{"compound": "pristine m-ZrO₂(1̄11)", "system": "ordered monolayer of the phosphonic acid C12H24F3O3P (R-PO(OH)2 → RPO3H* + H*, R = 12,12,12-trifluorododecyl, H* on a surface anion), surface density 4.51 molecules per nm², 2 in each cell", "method": "r²SCAN+rVV10 on rev-vdW-DF2 geometries", "remark": "not checked against measurements; a proton has passed between the heads, so the equation gives their average form", "reaction energy per molecule relative to the uncoated surface and gas-phase molecules (negative = favorable) [eV]": -3.65}
{"compound": "pristine (111) facet of Ag", "system": "ordered monolayer of the sulfonic acid C4H10O3S (R-SO3H → RSO3* + ½ H2, R = butyl), surface density 3.47 molecules per nm², 1 in each cell", "method": "optB88-vdW on rev-vdW-DF2 geometries", "remark": "not checked against measurements", "reaction energy per molecule relative to the uncoated surface and gas-phase molecules (negative = favorable) [eV]": -1.30}
{"compound": "bare tetragonal SrTiO3(001), TiO2-ended", "system": "ordered monolayer of the sulfonic acid C6H6O3S (R-SO3H → RSO3* + H*, R = phenyl, H* on a surface anion), surface density 4.95 molecules per nm², 3 in each cell", "method": "r²SCAN+rVV10 on rev-vdW-DF2 geometries", "remark": "not checked against measurements", "reaction energy per molecule relative to the uncoated surface and gas-phase molecules (negative = favorable) [eV]": -2.48}
{"compound": "pristine (111) facet of Pt", "system": "ordered monolayer of the phosphonic acid C7H9O3P (R-PO(OH)2 → RPO3H* + ½ H2, R = benzyl), surface density 5 molecules per nm², 2 in each cell", "method": "BEEF-vdW on rev-vdW-DF2 geometries", "remark": "not checked against measurements", "reaction energy per molecule relative to the uncoated surface and gas-phase molecules (negative = favorable) [eV]": -0.11, "φ (uncoated substrate) [eV]": 5.91}
{"compound": "bare AlN(10-10)", "system": "ordered monolayer of the carboxylic acid C7HF5O2 (R-COOH → RCOO* + H*, R = pentafluorophenyl, H* on a surface anion), 3.24 molecules per nm², 2 per cell", "method": "r²SCAN+rVV10 on rev-vdW-DF2 geometries", "remark": "not checked against measurements", "reaction energy per molecule relative to the uncoated surface and gas-phase molecules (negative = favorable) [eV]": -5.31}